Computed values

According to HSE06, hydrogen interstitial close to the amorphous Al₂O₃/amorphous SiO₂ interface (distance to interface 1 = 5.1 Å, in a-SiO₂, CN(O) = 1 at q = +1, CN(Si) = 1 at q = -1) (remark: one site in one model; its depth differs with its charge; this method missed its lab check) has a transition level above valence band of amorphous Al2O3 (+1/-1) of 3.74 eV, a transition level below conduction band of amorphous Al2O3 (+1/-1) of 1.70 eV, a transition level above valence band of amorphous SiO2 (+1/-1) of 4.25 eV and a transition level below conduction band of amorphous SiO2 (+1/-1) of 3.22 eV.